DFT results

Q: What does DFT (r2SCAN) give for a H interstitial defect in 3C-carborundum (charge state +1) (remark: rough, as an atom is too loosely held to be harmonic; its structure depends on the supercell's size)?
A: The bond-stretching force constant k between H and its nearest C neighbor is 24.7 eV/Å², the bond-stretching force constant k between H and its nearest Si neighbor is 5.2 eV/Å², the bond-stretching force constant between hydrogen and each of its 2nd to 3rd closest silicon atoms is 3.0 eV/Å², the bond-stretching force constant between hydrogen and its 2nd closest carbon atom is 0.2 eV/Å² and the H–C stretching force constant for the 3rd to 4th nearest C atoms is 0.0 eV/Å².